Computed values

We ran r2SCAN+rVV10 on the band of the rock of AsH2 bonded to Si (mixed with the bend of SiH bonded to three Si; one mode per cell) at the reacting site after the step AsH3(g) → AsH2* + H* (at two bonded surface atoms (bare Si and bare Si)) on otherwise hydrogen-covered silicon (110) face (supercell cross-section 1.3 nm²) (remark: the product may have lower forms) and found that its proportion of the band due to the named motion is 63 %.
When the band of the bend of SiH bonded to Cl and two O (2 modes per cell) at the reacting site after the step O-SiHCl2* + H2O → O-SiHCl(OH)* + HCl (earlier: SiHCl3 binds at O-H and loses Cl as HCl) on amorphous SiO2 slab bearing 4.1 OH per square nanometer of surface (supercell cross-section 1.5 nm²) is calculated with r2SCAN+rVV10 (remark: one small patch, and a learned potential made the glass; the product may have lower forms), the proportion of the band due to the named motion is 67 %.
When the band of the antisymmetric Mo-F stretch of F bonded to Mo (2 modes per cell) at the reacting site after the step N-MoF5* + N2H4 → N-MoF4(NHNH2)* + HF (earlier: MoF6 binds at N-H and loses F as HF; one surface proton had also moved) on β-Si3N4(0001) with surface densities of 6.0 nm⁻² for NH2 and 6.0 nm⁻² for NH (supercell cross-section 1.5 nm²) is calculated with r2SCAN+rVV10 (remark: the product may have lower forms; less sure, as it couples to atoms that were held), the proportion of the band due to the named motion is 68 %.
When the band of the bend of OH bonded to two Hf (mixed with the Hf-O stretch of OH bonded to two Hf; the 3rd highest in wavenumber of 3 such; one mode per cell) at the reacting site before the step O-HfCl3* + H2O → O-HfCl2(OH)* + HCl (earlier: HfCl4 binds at O-H and loses Cl as HCl) on hydroxylated (-111) face of monoclinic-phase HfO2 with singly coordinated OH at 2.3 nm⁻² and bridging OH at 2.3 nm⁻² (supercell cross-section 1.3 nm²) is calculated with r2SCAN+rVV10, the proportion of the band due to the named motion is 70 %.